| compound | space group | system | functional | result |
|---|---|---|---|---|
| CuMg2InSe4 | Cm | - | Boltzmann equation in r2SCAN+rVV10 | r2SCAN BTE coherent share of κ_lat at 300 K 2.42 %; max/min LTC anisotropy at 300 K (DFT-r2SCAN + BTE) 1.32; smallest principal value of the lattice thermal conductivity tensor at 300 K from the Boltzmann transport equation with r²SCAN 3.43 W/(m K); mean relative phonon linewidth at 300 K (BTE, r2SCAN) 2.35 %; isotropic average of the lattice thermal conductivity tensor at 300 K (Boltzmann transport, r2SCAN meta-GGA) 3.98 W/(m K) |
| TaInSr₂O₆ | #87 | - | DFT-r2SCAN | calculated density 7.01 g/cm3; energy above the convex hull of competing phases 7 meV per atom; E_coh 6.07 eV per atom |
| Ga₄Te₃ | #58 | - | r2SCAN+rVV10 | formation energy from the elements -0.27 eV per atom |
| CdMg₂S₃ | #36 | - | r2SCAN+rVV10 | calculated density 3.06 g/cm3; energy above the convex hull of competing phases 33 meV per atom; E_coh 3.73 eV per atom |
| ordered In₀.₇₅Al₀.₂₅N | #8 | - | DFT-HSE06 | V/N 14.1 A^3/atom |
| Sc₅SiTe₅ | #12 | (1 0 1) facet | DFT-r2SCAN | surface energy 0.49 J/m^2 |
| SnH₆S₂Cl₆ | #198 | (1 0 0) facet | r2SCAN+rVV10 | surface energy 0.19 J/m^2 |
| CuCo₃Y₄ | #25 | - | DFT-r2SCAN | G-modulus 25 GPa; Young's modulus 67 GPa |